Relaxed structures from a DFT study of C on N's site beside a vacancy of N in free-standing monolayer h-BN

They can include metastable forms and reference structures, such as a clean host or a free molecule. Learned potentials proposed many of the starting structures, and made any amorphous part.

A slab (B81CN79, charge +2), relaxed in r2SCAN+rVV10:
161
Lattice="22.4948 0 0 -11.2474 19.4811 0 0 0 16" pbc="T T F"
N 10.001 1.439 7.535
B 11.245 2.162 7.535
N 8.763 3.608 7.533
N 11.252 3.606 7.527
B 10.007 4.333 7.511
N 7.518 5.777 7.535
N 10.009 5.775 7.497
B 8.766 6.502 7.495
B 11.251 6.501 7.528
N 6.267 7.944 7.526
N 8.761 7.942 7.479
N 11.255 7.941 7.531
B 7.518 8.667 7.484
B 10.008 8.666 7.502
N 5.01 10.106 7.509
N 7.51 10.106 7.474
N 10.006 10.106 7.517
B 3.765 10.829 7.536
B 6.263 10.827 7.481
B 8.759 10.827 7.501
N 3.751 12.262 7.503
N 6.254 12.265 7.485
N 8.754 12.267 7.536
B 2.501 12.983 7.526
B 5.003 12.981 7.493
B 7.504 12.982 7.528
N 2.494 14.42 7.512
N 4.994 14.42 7.515
B 1.244 15.143 7.531
B 3.743 15.138 7.521
N 1.242 16.585 7.528
B -0.007 17.308 7.542
B 2.488 17.302 7.548
N -0.005 18.752 7.536
N 7.511 1.441 7.634
N 12.493 1.437 7.561
B 8.758 2.164 7.561
B 13.728 2.157 7.633
N 13.739 3.604 7.646
B 7.527 4.336 7.575
B 12.489 4.332 7.577
N 12.5 5.774 7.577
B 6.284 6.508 7.581
B 5.029 8.674 7.561
B 12.496 8.666 7.592
N 2.51 10.106 7.62
N 12.501 10.105 7.609
B 1.261 10.83 7.647
B 11.251 10.829 7.577
N 1.249 12.259 7.582
N 11.251 12.269 7.621
B 0 12.985 7.605
B 10.002 12.986 7.609
N -2.503 14.424 7.647
N -0.005 14.421 7.567
N 7.497 14.422 7.587
B -1.254 15.147 7.594
B 6.242 15.13 7.58
N -1.255 16.587 7.573
N 3.738 16.581 7.556
B -2.503 17.311 7.611
B 4.982 17.289 7.641
N 2.489 18.748 7.576
N -2.501 18.755 7.596
B -1.253 19.475 7.552
B 1.239 19.472 7.553
N 14.979 1.431 7.708
B 6.278 2.165 7.722
N 6.281 3.612 7.682
N 5.034 5.785 7.711
N 14.989 5.771 7.748
B 13.734 6.502 7.653
N 13.748 7.939 7.652
N 3.774 7.952 7.674
B 2.538 8.684 7.713
B 14.983 8.669 7.719
N 0.006 10.1 7.748
N 14.995 10.104 7.712
B -1.247 10.831 7.745
B 13.742 10.83 7.67
B 16.236 10.833 7.746
N -6.252 12.268 7.737
N -3.751 12.262 7.73
N -1.251 12.259 7.673
N 13.746 12.27 7.697
B -7.504 12.993 7.733
B -5.004 12.991 7.73
B -2.503 12.988 7.684
B 12.496 12.991 7.689
N -5.002 14.43 7.722
N 9.998 14.428 7.688
B -3.753 15.15 7.68
B 8.744 15.133 7.687
N -3.752 16.591 7.67
N 6.232 16.572 7.659
B -4.999 17.313 7.733
N 4.975 18.737 7.72
N -4.996 18.758 7.741
B -3.744 19.477 7.655
B 3.726 19.46 7.665
B 16.201 2.138 7.85
B 5.064 4.345 7.787
B 14.961 4.331 7.752
B 3.814 6.527 7.783
B 16.211 6.509 7.836
N 16.241 7.939 7.803
B 17.472 8.679 7.842
N -5.003 10.104 7.792
N -2.498 10.099 7.813
B -3.756 10.832 7.779
N -7.502 14.435 7.766
N 12.496 14.433 7.757
B 11.246 15.146 7.778
B -6.252 15.153 7.759
B 13.743 15.154 7.801
N -6.251 16.597 7.787
N 8.735 16.575 7.805
B 7.474 17.266 7.795
B -6.235 19.475 7.849
N 5.03 1.445 7.858
N 16.217 3.594 7.876
N -3.754 7.949 7.936
N 1.274 7.959 7.862
B -2.502 8.682 7.91
B 0.021 8.685 7.864
N -8.753 16.601 7.883
N 11.242 16.59 7.899
B -7.497 17.314 7.871
B 9.984 17.279 7.939
N 7.452 18.71 7.938
N -7.494 18.762 7.938
B 6.206 19.431 7.881
N 17.451 1.411 7.973
B 3.813 2.162 8.02
N 3.824 3.62 7.991
B 17.4 4.336 8.003
N 2.558 5.806 7.99
N 17.479 5.771 7.969
B 18.683 6.548 8.024
B 1.346 6.565 8.014
N -1.239 7.941 7.974
B 12.493 17.312 7.964
B 2.652 4.377 8.129
B -1.231 6.548 8.125
N 9.965 18.72 8.126
N -10.001 18.764 8.11
B 8.688 19.366 8.136
B -8.732 19.473 8.088
N 2.565 1.451 8.189
B 18.667 2.08 8.175
N 18.696 3.555 8.182
B 19.594 4.532 8.21
N -2.485 5.8 8.171
N 0.023 5.819 8.21
B 11.226 19.441 8.249
N 19.882 1.361 8.34
B 1.36 2.155 8.404
N 1.397 3.633 8.414
B 0.466 4.567 8.37
C 0.041 1.509 8.526
B 21.182 1.718 8.496

A slab (B81CN79, charge +2), relaxed in r2SCAN+rVV10:
161
Lattice="22.4948 0 0 -11.2474 19.4811 0 0 0 16" pbc="T T F"
B 2.497 0.006 7.976
B 5.004 0.006 8.001
B 7.5 0.002 8.022
B 9.997 0.003 8.03
B 12.495 0.002 8.021
B 14.989 0.003 8.001
B 17.485 0.002 7.985
B 19.996 0.003 7.972
N 5.009 1.45 8.004
N 7.502 1.446 8.023
N 9.999 1.445 8.029
N 12.496 1.445 8.017
N 14.991 1.446 7.997
N 17.481 1.448 7.985
C -0.029 1.507 7.965
N 2.521 1.46 7.98
N 19.974 1.49 7.974
B 1.299 2.191 7.974
B 3.772 2.173 7.995
B 6.259 2.171 8.016
B 8.754 2.168 8.027
B 11.246 2.167 8.023
B 13.74 2.169 8.006
B 16.229 2.17 7.99
B 18.702 2.168 7.98
B 21.167 2.239 7.97
N 1.239 3.634 7.983
N 3.748 3.619 8.001
N 6.251 3.614 8.019
N 8.75 3.611 8.027
N 11.249 3.61 8.021
N 13.75 3.61 8.003
N 16.255 3.61 7.988
N 18.771 3.606 7.98
B -2.479 4.302 7.977
B 0.019 4.349 7.98
B 5.009 4.339 8.013
B 7.504 4.334 8.025
B 10 4.334 8.025
B 12.499 4.332 8.011
B 14.995 4.332 7.994
B 17.497 4.337 7.983
B 2.514 4.358 7.995
N -2.474 5.725 7.977
N -0.016 5.75 7.984
N 2.502 5.784 8.001
N 5.001 5.779 8.017
N 7.501 5.776 8.027
N 10 5.775 8.025
N 12.5 5.774 8.01
N 15.001 5.772 7.992
N 17.505 5.766 7.982
B -1.253 6.498 7.982
B 1.26 6.497 7.995
B 3.76 6.508 8.012
B 6.255 6.503 8.024
B 8.754 6.497 8.027
B 11.249 6.495 8.018
B 13.747 6.496 8.001
B 16.246 6.494 7.986
B 18.749 6.476 7.98
N -3.74 7.915 7.983
N -1.25 7.923 7.988
N 1.246 7.929 8.003
N 3.751 7.942 8.018
N 6.251 7.941 8.027
N 8.75 7.939 8.027
N 11.25 7.938 8.017
N 13.75 7.936 8.001
N 16.251 7.931 7.987
B -4.995 8.65 7.988
B -2.501 8.653 7.99
B 0.001 8.657 8.001
B 2.503 8.661 8.015
B 5.005 8.665 8.025
B 7.501 8.661 8.027
B 10 8.662 8.021
B 12.501 8.659 8.008
B 14.997 8.656 7.995
N -4.994 10.091 7.996
N -2.499 10.091 8.002
N -0.001 10.094 8.013
N 2.498 10.098 8.023
N 5 10.104 8.027
N 7.5 10.104 8.024
N 10 10.103 8.016
N 12.499 10.101 8.005
N 14.999 10.098 7.997
B -6.245 10.817 7.999
B -3.75 10.817 8.004
B -1.251 10.82 8.014
B 1.251 10.821 8.024
B 3.749 10.823 8.028
B 6.25 10.826 8.024
B 8.751 10.823 8.016
B 11.248 10.821 8.006
B 13.749 10.822 8
N -6.247 12.261 8.003
N -3.749 12.26 8.015
N -1.251 12.26 8.026
N 1.248 12.263 8.033
N 3.748 12.266 8.029
N 6.248 12.267 8.018
N 8.748 12.266 8.006
N 11.248 12.266 7.997
N 13.748 12.264 7.996
B -7.498 12.983 7.998
B -4.999 12.985 8.011
B -2.499 12.984 8.024
B -0.002 12.984 8.033
B 2.498 12.988 8.032
B 4.999 12.988 8.021
B 7.497 12.984 8.006
B 9.997 12.986 7.995
B 12.5 12.984 7.992
N -7.499 14.429 7.995
N -5 14.429 8.014
N -2.501 14.428 8.029
N -0.001 14.429 8.037
N 2.499 14.43 8.031
N 4.998 14.432 8.013
N 7.496 14.429 7.994
N 9.996 14.43 7.982
N 12.496 14.43 7.982
B -8.748 15.149 7.984
B -6.248 15.15 8.004
B -3.751 15.149 8.023
B 3.747 15.15 8.019
B 8.745 15.145 7.982
B 11.245 15.145 7.976
B -1.252 15.153 8.034
B 1.25 15.151 8.034
B 6.247 15.152 7.998
N -8.75 16.594 7.978
N -6.253 16.597 8.002
N -3.753 16.596 8.023
N -1.252 16.595 8.035
N 1.249 16.596 8.032
N 3.75 16.597 8.012
N 6.249 16.6 7.989
N 8.741 16.591 7.973
N 11.243 16.595 7.967
B -7.502 17.314 7.988
B -5 17.319 8.013
B -2.499 17.318 8.03
B -0.003 17.317 8.033
B 2.497 17.319 8.02
B 4.997 17.315 7.997
B 7.496 17.314 7.979
B 9.986 17.304 7.967
B 12.498 17.311 7.969
N 9.982 18.75 7.965
N -10.007 18.76 7.966
N -7.506 18.767 7.987
N -5.002 18.763 8.013
N -2.501 18.761 8.029
N -0.001 18.76 8.031
N 2.499 18.762 8.014
N 4.999 18.763 7.992
N 7.502 18.774 7.978
B 11.227 19.459 7.963

A slab (B81CN79, charge +2, net moment 2 μB), relaxed in r2SCAN+rVV10:
161
Lattice="22.4948 0 0 -11.2474 19.4811 0 0 0 16" pbc="T T F"
B 2.497 0.004 8.027
B 4.999 0.005 8.006
B 7.498 0.003 7.985
B 9.997 0 7.972
B 12.492 0 7.969
B 14.991 0.002 7.978
B 17.486 -0.001 7.996
B 19.993 0.003 8.018
N 5.009 1.45 8.003
N 7.502 1.446 7.982
N 9.998 1.444 7.969
N 12.495 1.444 7.968
N 14.99 1.445 7.979
N 17.478 1.447 7.997
C -0.032 1.51 8.039
N 2.521 1.461 8.027
N 19.97 1.49 8.017
B 1.304 2.195 8.03
B 3.772 2.175 8.012
B 6.259 2.169 7.99
B 8.75 2.167 7.973
B 11.247 2.168 7.967
B 13.741 2.167 7.972
B 16.228 2.168 7.987
B 18.7 2.168 8.005
B 21.156 2.246 8.026
N 1.243 3.635 8.018
N 3.75 3.62 8.004
N 6.252 3.614 7.984
N 8.751 3.611 7.969
N 11.249 3.61 7.964
N 13.749 3.61 7.971
N 16.253 3.61 7.986
N 18.768 3.606 8.002
B -2.484 4.3 8.008
B 5.008 4.34 7.989
B 7.504 4.336 7.973
B 10.001 4.331 7.964
B 12.497 4.331 7.966
B 14.997 4.333 7.977
B 17.495 4.336 7.993
B 0.029 4.353 8.013
B 2.519 4.358 8.005
N -2.474 5.724 8.003
N -0.015 5.752 8.004
N 2.504 5.786 7.995
N 5.003 5.78 7.981
N 7.502 5.777 7.968
N 10.001 5.775 7.962
N 12.5 5.774 7.965
N 15.001 5.772 7.976
N 17.503 5.767 7.991
B -1.254 6.496 8
B 1.26 6.498 7.996
B 3.762 6.509 7.984
B 6.257 6.5 7.971
B 8.751 6.497 7.963
B 11.25 6.498 7.963
B 13.749 6.494 7.97
B 16.245 6.493 7.983
B 18.75 6.475 7.995
N -3.74 7.914 7.991
N -1.25 7.923 7.993
N 1.247 7.93 7.987
N 3.752 7.943 7.976
N 6.252 7.942 7.966
N 8.751 7.94 7.961
N 11.25 7.938 7.963
N 13.75 7.936 7.971
N 16.251 7.932 7.982
B -4.994 8.648 7.986
B -2.501 8.652 7.99
B 0.001 8.657 7.987
B 2.503 8.66 7.979
B 5.004 8.665 7.969
B 7.502 8.664 7.963
B 10.002 8.659 7.962
B 12.498 8.658 7.968
B 14.999 8.658 7.977
N -4.995 10.091 7.985
N -2.499 10.091 7.985
N -0.001 10.093 7.981
N 2.498 10.1 7.973
N 5 10.105 7.966
N 7.5 10.104 7.963
N 10 10.103 7.966
N 12.5 10.102 7.972
N 15 10.098 7.979
B -6.246 10.817 7.983
B -3.748 10.819 7.984
B -1.25 10.817 7.981
B 1.248 10.821 7.975
B 3.749 10.825 7.969
B 6.251 10.824 7.965
B 8.748 10.824 7.967
B 11.25 10.825 7.972
B 13.75 10.82 7.978
N -6.247 12.261 7.986
N -3.749 12.26 7.983
N -1.251 12.26 7.977
N 1.248 12.263 7.972
N 3.748 12.266 7.968
N 6.248 12.267 7.968
N 8.748 12.267 7.973
N 11.248 12.266 7.98
N 13.748 12.264 7.985
B -7.496 12.986 7.989
B -4.998 12.983 7.986
B -2.502 12.983 7.98
B -0.002 12.986 7.973
B 2.499 12.985 7.969
B 4.996 12.988 7.969
B 7.497 12.988 7.974
B 9.999 12.985 7.982
B 12.497 12.985 7.988
N -7.498 14.429 7.997
N -5 14.428 7.988
N -2.501 14.428 7.979
N -0.002 14.428 7.971
N 2.497 14.43 7.969
N 4.997 14.432 7.973
N 7.495 14.43 7.982
N 9.996 14.429 7.993
N 12.496 14.43 7.999
B -8.747 15.149 8.004
B -1.251 15.149 7.974
B 8.742 15.146 7.993
B 11.246 15.148 8.003
B -6.251 15.151 7.995
B -3.75 15.152 7.984
B 1.246 15.15 7.97
B 3.747 15.153 7.972
B 6.248 15.152 7.981
N -8.75 16.594 8.014
N -6.252 16.597 8.001
N -3.752 16.595 7.985
N -1.252 16.594 7.973
N 1.247 16.594 7.969
N 3.747 16.596 7.975
N 6.248 16.599 7.988
N 8.74 16.59 8.004
N 11.243 16.594 8.016
B -7.501 17.318 8.011
B -5 17.316 7.994
B -2.503 17.316 7.979
B -0.002 17.317 7.97
B 2.497 17.316 7.972
B 4.994 17.315 7.983
B 7.497 17.318 8
B 9.988 17.301 8.016
B 12.494 17.31 8.022
N 9.982 18.748 8.027
N -10.007 18.759 8.032
N -7.506 18.767 8.017
N -5.002 18.762 7.995
N -2.501 18.76 7.977
N -0.002 18.76 7.969
N 2.497 18.76 7.972
N 4.996 18.762 7.986
N 7.5 18.774 8.006
B 11.227 19.454 8.036

A slab (B81CN79), relaxed in r2SCAN+rVV10:
161
Lattice="22.4948 0 0 -11.2474 19.4811 0 0 0 16" pbc="T T F"
B 2.487 0.01 7.978
B 4.993 0.005 7.999
B 7.495 0.003 8.014
B 9.995 0.002 8.021
B 12.494 0.001 8.019
B 14.992 -0.001 8.007
B 22.474 0 7.959
N 7.499 1.447 8.025
N 9.998 1.446 8.031
N 12.497 1.445 8.029
N 14.994 1.445 8.018
N 17.481 1.442 8
C -0.021 1.497 7.965
N 2.516 1.461 7.991
N 5.004 1.451 8.012
N 19.948 1.45 7.978
B 21.195 2.116 7.977
B 1.269 2.186 7.987
B 3.754 2.172 8.008
B 6.249 2.169 8.024
B 8.748 2.167 8.033
B 11.247 2.167 8.035
B 13.746 2.166 8.028
B 16.241 2.164 8.014
B 18.722 2.156 7.996
N 3.738 3.623 8.021
N 6.245 3.615 8.033
N 8.749 3.611 8.04
N 11.252 3.61 8.041
N 13.758 3.609 8.035
N 16.271 3.609 8.023
N 18.805 3.607 8.008
N 1.22 3.65 8.007
B -2.423 4.303 8.006
B -0.017 4.346 8.008
B 4.992 4.336 8.03
B 7.497 4.332 8.039
B 10 4.331 8.042
B 12.504 4.33 8.04
B 15.012 4.328 8.031
B 17.528 4.327 8.018
B 2.488 4.351 8.019
N -2.47 5.739 8.011
N -0.015 5.767 8.015
N 2.498 5.789 8.025
N 4.998 5.78 8.034
N 7.5 5.776 8.04
N 10.002 5.774 8.042
N 12.505 5.772 8.039
N 15.009 5.77 8.032
N 17.515 5.764 8.021
B -3.734 6.476 8.015
B -1.248 6.505 8.013
B 1.253 6.498 8.02
B 3.753 6.504 8.029
B 6.25 6.498 8.035
B 8.751 6.495 8.038
B 11.252 6.494 8.038
B 13.754 6.492 8.033
B 16.257 6.489 8.024
N -3.738 7.921 8.013
N -1.248 7.936 8.014
N 1.246 7.938 8.019
N 3.75 7.944 8.025
N 6.25 7.94 8.029
N 8.751 7.938 8.031
N 11.252 7.936 8.029
N 13.754 7.934 8.026
N 16.256 7.93 8.019
B -4.991 8.65 8.013
B -2.499 8.658 8.011
B 0.002 8.663 8.014
B 2.5 8.662 8.019
B 5.002 8.663 8.023
B 7.501 8.66 8.024
B 10.001 8.659 8.024
B 12.502 8.657 8.022
B 15.003 8.655 8.018
N -4.994 10.093 8.006
N -2.499 10.098 8.007
N -0.001 10.101 8.009
N 2.498 10.102 8.012
N 4.999 10.104 8.013
N 7.499 10.102 8.012
N 10 10.101 8.01
N 12.501 10.099 8.009
N 15.001 10.097 8.007
B -6.245 10.819 8.002
B -3.749 10.822 8.003
B -1.251 10.824 8.005
B 1.25 10.825 8.007
B 3.749 10.824 8.008
B 6.25 10.824 8.006
B 8.75 10.823 8.004
B 11.25 10.823 8.002
B 13.75 10.822 8.002
N -6.246 12.262 7.993
N -3.749 12.263 7.997
N -1.251 12.265 8.001
N 1.247 12.266 8.001
N 3.746 12.265 7.999
N 6.246 12.265 7.994
N 8.747 12.264 7.989
N 11.249 12.264 7.987
N 13.749 12.263 7.989
B -7.497 12.987 7.986
B -5 12.988 7.993
B -2.501 12.988 7.998
B -0.002 12.988 8
B 2.497 12.988 7.998
B 4.997 12.986 7.993
B 7.497 12.985 7.986
B 9.998 12.987 7.981
B 12.498 12.988 7.982
N -7.498 14.429 7.979
N -5 14.43 7.989
N -2.502 14.43 7.996
N -0.003 14.43 7.999
N 2.495 14.429 7.995
N 4.994 14.428 7.986
N 7.493 14.425 7.976
N 9.995 14.427 7.969
N 12.497 14.429 7.97
B 6.244 15.148 7.979
B 8.743 15.147 7.968
B -8.749 15.153 7.972
B -6.251 15.154 7.983
B -3.752 15.154 7.994
B -1.253 15.153 7.999
B 1.246 15.152 7.998
B 3.745 15.15 7.991
B 11.245 15.153 7.965
N -8.749 16.593 7.968
N -6.251 16.597 7.984
N -3.752 16.596 7.997
N -1.253 16.596 8.003
N 1.245 16.595 8.002
N 3.743 16.593 7.992
N 6.24 16.591 7.977
N 8.736 16.585 7.962
N 11.242 16.591 7.958
B -10.001 17.32 7.962
B -7.503 17.322 7.978
B -5.003 17.32 7.994
B -2.503 17.319 8.005
B -0.004 17.318 8.007
B 2.495 17.316 8.001
B 4.993 17.313 7.987
B 7.491 17.311 7.97
B 9.987 17.309 7.958
N 9.975 18.743 7.958
N -10.002 18.755 7.963
N -7.503 18.765 7.984
N -5.001 18.763 8.002
N -2.502 18.762 8.014
N -0.003 18.761 8.016
N 2.495 18.76 8.01
N 4.991 18.757 7.994
N 7.484 18.755 7.973
B 6.24 19.475 7.988
B 8.739 19.469 7.968

A slab (B81CN79, charge +1, net moment 1 μB), relaxed in r2SCAN+rVV10:
161
Lattice="22.4948 0 0 -11.2474 19.4811 0 0 0 16" pbc="T T F"
B 2.497 0.003 7.977
B 5.001 0.004 7.989
B 7.499 0.002 7.999
B 9.996 0.001 8.001
B 12.493 0.001 7.993
B 14.989 0 7.98
B 19.994 0.001 7.965
N 7.502 1.446 7.985
N 9.998 1.445 7.987
N 12.495 1.445 7.981
N 14.99 1.446 7.97
N 17.48 1.447 7.962
C -0.031 1.509 7.961
N 2.521 1.461 7.967
N 5.008 1.45 7.977
N 19.971 1.49 7.962
B 1.304 2.194 7.961
B 3.774 2.175 7.969
B 6.26 2.171 7.977
B 8.752 2.168 7.981
B 11.246 2.167 7.979
B 13.739 2.168 7.972
B 16.227 2.169 7.964
B 18.699 2.167 7.961
B 21.157 2.243 7.962
N 1.243 3.635 7.961
N 3.75 3.62 7.964
N 6.251 3.614 7.969
N 8.75 3.611 7.972
N 11.249 3.61 7.971
N 13.75 3.61 7.967
N 16.253 3.61 7.963
N 18.768 3.606 7.963
B -2.484 4.301 7.968
B 5.01 4.341 7.966
B 7.505 4.335 7.969
B 10 4.333 7.969
B 12.497 4.333 7.968
B 14.994 4.333 7.967
B 17.494 4.336 7.966
B 0.029 4.352 7.966
B 2.52 4.358 7.964
N -2.474 5.724 7.979
N -0.015 5.752 7.976
N 2.504 5.785 7.971
N 5.003 5.78 7.969
N 7.502 5.777 7.967
N 10.001 5.775 7.968
N 12.5 5.774 7.969
N 15.001 5.772 7.972
N 17.504 5.766 7.976
B -1.253 6.498 7.986
B 1.261 6.499 7.98
B 3.764 6.509 7.975
B 6.258 6.502 7.97
B 8.753 6.499 7.969
B 11.249 6.497 7.97
B 13.746 6.496 7.974
B 16.244 6.495 7.98
B 18.749 6.476 7.985
N -3.74 7.914 8
N -1.25 7.922 8.001
N 1.247 7.929 7.995
N 3.752 7.943 7.986
N 6.252 7.942 7.977
N 8.751 7.94 7.973
N 11.25 7.938 7.976
N 13.75 7.936 7.984
N 16.251 7.931 7.993
B 17.499 8.65 8.004
B -2.502 8.654 8.008
B 0.002 8.658 8.006
B 2.504 8.661 7.997
B 5.006 8.666 7.986
B 7.504 8.663 7.978
B 10.001 8.661 7.978
B 12.499 8.66 7.984
B 14.997 8.658 7.995
N -4.995 10.09 8.018
N -2.499 10.09 8.023
N -0.001 10.093 8.021
N 2.499 10.099 8.011
N 5 10.104 7.996
N 7.5 10.104 7.986
N 10 10.103 7.984
N 12.499 10.101 7.993
N 14.999 10.098 8.007
B -6.247 10.818 8.018
B -3.75 10.818 8.026
B -1.251 10.82 8.028
B 1.25 10.822 8.022
B 3.751 10.825 8.008
B 6.252 10.825 7.994
B 8.75 10.824 7.987
B 11.249 10.823 7.991
B 13.748 10.822 8.004
N -6.247 12.261 8.025
N -3.749 12.259 8.034
N -1.251 12.259 8.037
N 1.248 12.262 8.03
N 3.748 12.265 8.015
N 6.248 12.267 7.999
N 8.748 12.266 7.991
N 11.248 12.266 7.996
N 13.748 12.264 8.011
B -7.497 12.984 8.019
B -4.999 12.984 8.032
B -2.501 12.984 8.038
B -0.001 12.985 8.036
B 2.499 12.987 8.024
B 4.999 12.988 8.007
B 7.498 12.985 7.994
B 9.998 12.985 7.993
B 12.498 12.984 8.003
N -7.499 14.428 8.019
N -5.001 14.428 8.033
N -2.501 14.427 8.039
N -0.002 14.427 8.037
N 2.498 14.429 8.024
N 4.998 14.432 8.005
N 7.495 14.429 7.992
N 9.996 14.429 7.991
N 12.496 14.429 8.002
B 8.744 15.144 7.987
B 11.246 15.145 7.993
B 13.747 15.148 8.007
B -6.25 15.15 8.023
B -3.751 15.15 8.034
B -1.252 15.15 8.036
B 1.248 15.15 8.028
B 3.747 15.151 8.011
B 6.247 15.151 7.995
N -8.751 16.594 7.999
N -6.253 16.597 8.015
N -3.752 16.595 8.027
N -1.252 16.594 8.029
N 1.248 16.594 8.02
N 3.748 16.596 8.003
N 6.248 16.599 7.987
N 8.74 16.59 7.98
N 11.243 16.594 7.985
B -7.501 17.315 8.001
B -5 17.317 8.016
B -2.501 17.316 8.023
B -0.003 17.316 8.019
B 2.496 17.316 8.006
B 4.995 17.314 7.989
B 7.496 17.315 7.978
B 9.987 17.3 7.978
B 12.496 17.308 7.987
N 9.982 18.749 7.969
N -10.007 18.759 7.976
N -7.506 18.767 7.989
N -5.002 18.763 8.002
N -2.501 18.761 8.009
N -0.002 18.76 8.006
N 2.498 18.761 7.993
N 4.997 18.762 7.978
N 7.5 18.773 7.969
B 6.238 19.479 7.969
B 11.227 19.453 7.968

A slab (B81CN79, charge +2), relaxed in HSE06:
161
Lattice="22.4557 0 0 -11.2278 19.4472 0 0 0 16" pbc="T T F"
B 2.496 0.002 15.992
B 4.997 0.005 15.987
B 7.488 0.002 15.983
B 9.98 0.002 15.981
B 12.472 0.002 15.983
B 14.962 0.003 15.987
B 17.454 0.002 15.991
B 19.962 0.006 15.993
N 5 1.447 15.99
N 7.489 1.443 15.986
N 9.981 1.442 15.984
N 12.473 1.442 15.986
N 14.964 1.444 15.99
N 17.45 1.447 15.993
C -0.033 1.506 15.996
N 2.516 1.457 15.995
N 19.947 1.5 15.994
B 1.308 2.19 15.997
B 3.771 2.17 15.994
B 6.251 2.167 15.989
B 8.739 2.165 15.986
B 11.226 2.164 15.986
B 13.714 2.165 15.989
B 16.197 2.167 15.992
B 18.663 2.168 15.994
B 21.116 2.274 15.996
N 1.238 3.624 15.998
N 3.742 3.611 15.995
N 6.24 3.607 15.991
N 8.735 3.605 15.988
N 11.229 3.604 15.988
N 13.724 3.604 15.991
N 16.223 3.605 15.993
N 18.731 3.6 15.995
B 0.024 4.342 15.996
B 5.004 4.333 15.993
B 7.492 4.327 15.989
B 9.982 4.326 15.988
B 12.474 4.325 15.99
B 14.965 4.326 15.992
B 17.458 4.331 15.994
B 19.966 4.295 15.995
B 2.514 4.351 15.996
N -2.471 5.71 15.993
N -0.018 5.734 15.994
N 2.497 5.773 15.994
N 4.992 5.769 15.992
N 7.487 5.766 15.989
N 9.982 5.765 15.988
N 12.477 5.764 15.99
N 14.973 5.763 15.992
N 17.472 5.756 15.993
B -1.253 6.486 15.992
B 1.257 6.485 15.993
B 3.755 6.497 15.992
B 6.246 6.491 15.99
B 8.738 6.487 15.988
B 11.228 6.484 15.988
B 13.721 6.486 15.99
B 16.214 6.484 15.992
B 18.713 6.465 15.992
N -3.734 7.899 15.989
N -1.248 7.905 15.989
N 1.243 7.912 15.989
N 3.744 7.927 15.989
N 6.24 7.927 15.988
N 8.734 7.926 15.987
N 11.229 7.925 15.987
N 13.725 7.923 15.989
N 16.221 7.918 15.989
B -2.498 8.637 15.987
B 0 8.641 15.987
B 2.498 8.646 15.987
B 4.997 8.65 15.987
B 7.489 8.647 15.987
B 9.982 8.646 15.987
B 12.477 8.644 15.987
B 14.969 8.642 15.988
B 17.467 8.634 15.988
N -4.987 10.072 15.984
N -2.495 10.071 15.983
N -0.001 10.073 15.983
N 2.493 10.079 15.983
N 4.99 10.086 15.984
N 7.486 10.086 15.985
N 9.981 10.085 15.986
N 12.477 10.083 15.986
N 14.972 10.08 15.985
B -6.236 10.798 15.983
B -3.744 10.798 15.981
B -1.249 10.8 15.98
B 1.248 10.802 15.981
B 3.743 10.804 15.982
B 6.239 10.806 15.984
B 8.735 10.804 15.985
B 11.228 10.802 15.985
B 13.724 10.802 15.985
N -6.237 12.239 15.981
N -3.743 12.238 15.978
N -1.249 12.237 15.977
N 1.246 12.24 15.978
N 3.742 12.244 15.98
N 6.237 12.245 15.983
N 8.732 12.245 15.985
N 11.228 12.245 15.985
N 13.723 12.242 15.984
B -4.991 12.961 15.978
B -2.496 12.96 15.976
B -0.002 12.961 15.976
B 2.494 12.964 15.978
B 4.99 12.965 15.982
B 7.484 12.961 15.985
B 9.979 12.961 15.986
B 12.477 12.96 15.985
B 14.971 12.958 15.982
N -7.486 14.403 15.982
N -4.992 14.403 15.977
N -2.497 14.402 15.974
N -0.002 14.403 15.974
N 2.495 14.405 15.977
N 4.99 14.407 15.982
N 7.483 14.405 15.986
N 9.978 14.405 15.987
N 12.474 14.404 15.985
B -6.238 15.121 15.98
B -3.745 15.122 15.976
B -1.25 15.125 15.974
B 1.247 15.124 15.976
B 3.741 15.123 15.98
B 6.236 15.125 15.985
B 8.728 15.117 15.988
B 11.225 15.115 15.987
B 13.723 15.12 15.984
N -8.736 16.565 15.986
N -6.243 16.568 15.981
N -3.747 16.567 15.977
N -1.25 16.565 15.975
N 1.247 16.566 15.977
N 3.744 16.568 15.982
N 6.24 16.573 15.987
N 8.726 16.562 15.99
N 11.223 16.566 15.989
B -7.488 17.281 15.985
B -4.991 17.287 15.98
B -2.495 17.287 15.977
B -0.003 17.286 15.977
B 2.492 17.288 15.981
B 4.988 17.285 15.986
B 7.484 17.284 15.99
B 9.968 17.269 15.991
B 12.476 17.275 15.989
N -9.991 18.727 15.992
N -7.495 18.734 15.988
N -4.994 18.73 15.983
N -2.497 18.728 15.979
N -0.001 18.727 15.98
N 2.495 18.729 15.984
N 4.992 18.732 15.988
N 7.494 18.747 15.992
N 9.965 18.718 15.993
B 11.207 19.414 15.994
